We ran DFT-HSE06 on WPd9Zn2 (P4/mmm) and found that its B0 is 172 GPa.
When a neutral Pt vacancy in MgPt2Ga (P4/mmm) (32-atom cell) is calculated with DFT-PBEsol, the density of states within about 0.4 eV of the Fermi energy is 0.278 states/eV per atom.
When the SrPb2F6(0 0 1) surface (Immm) (thickness t = 12.4 Å) is calculated with DFT (LDA), the surface energy σ is 0.51 J m⁻².
We ran DFT-r2SCAN on Pb substituting for Sn in RaB2SnO6 (R-3) (1 in 7) and found that its calculated largest gap near EF is 3.299 eV and its calculated energy separation between the highest filled and lowest empty states is 3.299 eV.
We ran r2SCAN+D3(BJ) on a neutral vacancy on the Zn sublattice in Fr4ZnP2 (R-3m) (28-atom simulation cell) and found that its calculated largest gap near EF is 0.316 eV and its calculated energy separation between the highest filled and lowest empty states is 0.276 eV.
When the Pd4Te(0 1 0) surface (Fdd2) (thickness t = 6.6 Å) is calculated with DFT-PBEsol, the vacuum work function is 4.61 eV.
When the (010) surface of La2Ru2Ga2C (C2/m) (10.6 Å film) is calculated with DFT-r2SCAN, the density of states within about 0.2 eV of the Fermi energy is 0.639 states/eV per atom.
When a 2D sheet of Y2GeCl2 (R-3m) (3L) is calculated with HSE06+D3, the calculated minimum direct band gap is 1.098 eV.
We ran MACE-MPA-0 (machine-learned potential) on the MnZn2N3(1 1 0) surface (Cmc2_1) (thickness t = 9.4 Å) (remark: not the ground state) and found that its surface energy σ is 1.14 J m⁻².
We ran PET-OMat-S (machine-learned potential) on MnPtCu2 (I4/mmm) and found that its volume per atom is 13.4 Å³ per atom.
We ran HSE12s on a neutral vacancy on the Ag sublattice (next to 12 Ag) in Ag7Cu (Cmmm) (32-atom simulation cell) (remark: doubtful) and found that its density of states within about 0.4 eV of the Fermi energy is 0.220 states/eV per atom.
When the CaAuAs(11-20) surface (P6_3mc) (thickness t = 8.8 Å) is calculated with DFT-HSE06 (remark: doubtful: it includes the strain energy of another functional's geometry), the surface energy σ is 0.78 J m⁻².
We ran DFT-r2SCAN on a (110) surface slab of ScNi (around 9 angstroms thick, outermost nickel swapped out for palladium) and found that its vacuum work function is 3.72 eV.
When As substituting for Mg in Mg2SiO4 (I4_1/amd) (1-in-8 replacement) is calculated with DFT-HSE06, the energy of substitution is 7.66 eV.
When a neutral vacancy on the Se sublattice (site 1 of 4) in Sn3Ge5Se5Te3 (Cm) (32-atom simulation cell) is calculated with DFT-HSE06, the calculated largest gap near EF is 0.706 eV and the calculated energy separation between the highest filled and lowest empty states is 0.706 eV.
We ran PBEsol+DMFT on Mn substituting for Cr in MgCrIn5 (P4/mmm) (1-in-4 replacement) and found that its highest long-lived on-site d-electron moment in the paramagnetic (PM) phase is 3.880 μB and its max. d-shell μ_inst is 4.034 μB.
When Sb substituting for S (site 1 of 4) in AgHgPS4 (Pc) (1 in 16) is calculated with r2SCAN+D3(BJ)-ATM, the cell spin magnetic moment is 1 μB and the maximum spin magnetic moment on a single atom is 0.270 μB.
We ran r2SCAN+rVV10 on a neutral vacancy on the Mg sublattice (next to 4 S) in Mg3Cd3S5Te (Cm) (36-atom supercell, elemental reference states) and found that its energy of formation is 5.95 eV.
When the Sc2Cu2Zn3(1 0 0) surface (C2/m) (thickness t = 12.5 Å) is calculated with DFT-HSE06, the density of states within about 0.2 eV of the Fermi energy is 0.500 states/eV per atom.
When TaW3S6Se2 (P-6m2) is calculated with rVV10, the calculated energy band gap is 0.00 eV.
When Ti2VO6 (Pnnm) is calculated with DFT-PBEsol (remark: without LO-TO splitting), the maximum zone-center phonon frequency (no LO-TO splitting) is 715 cm-1.
We ran DD-RSH-CAM on Rb2CaCdF6 (Fm-3m) and found that its calculated largest gap near EF is 11.36 eV and its calculated energy separation between the highest filled and lowest empty states is 11.36 eV.
When P substituting for O (4-fold site) in BaNb4O6 (Cmmm) (1-in-18 replacement) is calculated with DFT-PBEsol, the energy of substitution is 6.29 eV.
When Sb substituting for Bi in LaSc2BiO6 (Pmm2) (1-in-4 replacement) is calculated with PET-OMat-S (machine-learned potential), the energy of substitution is -0.32 eV.
When ZrAuCu3Ni (R3m) is calculated with DFT-PBEsol, the volume per atom is 13.4 Å³ per atom.
When Pb substituting for Pd (next to 4 Co, 4 Fe and 4 Pd) in Fe2Co2Pd3Ni (P2/m) (1-in-12 replacement) is calculated with BEEF-vdW, the density of states within about 0.4 eV of the Fermi energy is 0.965 states/eV per atom, the electron spin polarization in an energy window around EF is -69.24 %, the cell spin magnetic moment is 42.83 μB and the maximum spin magnetic moment on a single atom is 2.880 μB.
When Ir substituting for Pt in Ra2ScPtO6 (Fm-3m) (1-in-4 replacement) is calculated with DFT-r2SCAN, the lattice parameter along the a axis is 8.260 Å, the ⟨d⟩ from the doped site to its 6 NNs is 1.950 Å and the atomic volume change ΔΩ/Ω0 is 0.006 %.
When the (100) surface of In3Al2Sb5 (I-4m2) (9.0 Å film) is calculated with DFT (LDA), the electron affinity χ is 4.06 eV.
We ran DFT-r2SCAN on the MgPtAs(1 1 0) surface (F-43m) (thickness t = 6.4 Å) and found that its average nearest-neighbour interatomic distance is 2.535 Å, its slab thickness between the outermost nuclei is 4.316 Å and its minimum nearest-neighbour distance is 2.485 Å.
When a neutral Nb vacancy (site 1 of 2) in Ta5Nb3C8 (P4/mmm) (32-atom cell, from the pure elements) is calculated with DFT-r2SCAN (remark: doubtful), the energy of formation is 3.99 eV.
When Co substituting for Al in RbAlC2O6 (R-3) (1-in-4 replacement) is calculated with DFT-PBEsol, the energy of substitution is 6.38 eV.
When a neutral C interstitial in Ni6InSn (P-6m2) (24-atom cell, from the pure elements) is calculated with SevenNet-l3i5 (machine-learned potential), the energy of formation is -0.10 eV.